crystal  symmetry  theory  m_e* [m_e]
As2 Ca1 Cd2  P3̄m1  r²SCAN  0.10
Ag1 Dy1 F6 Fr2  Fm3̄m  r²SCAN  0.46
RbAcPtO3  C2/m  r²SCAN  0.40
K4 O7 V2  C2/m  r²SCAN  5.20
Er3 Na4 Pr1 S8  R3̄m  r²SCAN  0.61
Hf1 Mg2 O6 V1  P1  r2SCAN+U  5.80
Am1 I4 La1  C2/c  r2SCAN+rVV10  1.70
C₁₂H₁₂Cl₄Cu₂N₆  C2/c  r2SCAN+rVV10  22.00
C₁₂H₁₀Eu₂O₁₆  P1̄  r2SCAN+rVV10  42.00
Ag3ZrBr7  Cm  r2SCAN+rVV10  1.30
Mn3Sn(PO4)4  Pm  r2SCAN+U  2.90
Bi1 Mg4 Rb1 Sb2  P4/mmm  r2SCAN+rVV10  0.39
CaZnAs  C2/m  r²SCAN  0.40
CuPO3F  P-1  r²SCAN  31.00
Rb4 S1 Te1  P4/mmm  r2SCAN+rVV10  0.35
BaP4O11  P21/c  r²SCAN  0.60
Bi1 F8 Na1 Zn2  Cmmm  r²SCAN  0.89
Mo13O33  P1  r2SCAN+U  9.90
PbBOF3  P21/c  r2SCAN+rVV10  0.94
F5 La1 Mn1  C2/c  r2SCAN+U  40.00
K2NaYCl6  P21/c  r2SCAN+rVV10  14.00
Ga4 Ge1 Sb2 Se1  I4̄2m  r2SCAN+rVV10  0.09
AuSb2H4F16  P-1  r2SCAN+rVV10  31.00
Cl4 Cs2 I2 Pt1  I4/mmm  r2SCAN+rVV10  0.07
Ge1 Hf1 Te3  Pnma  r2SCAN+rVV10  0.39
SrCaMgBr6  P-31c  r2SCAN+rVV10  0.35
Ag4 Be1 F6  Cc  r²SCAN  0.63
Ba3Ta2O8  R-3m  r²SCAN  0.45
Ba1 Np1 S3  Pnma  r2SCAN+rVV10  2.10
Na3Sr2EuSb2As  Amm2  r2SCAN+rVV10  0.28
Tl2CuMnCl6  I4/m  r2SCAN+U  0.95
C₇H₂AgI₃O₂  P2₁/c  r2SCAN+rVV10  0.86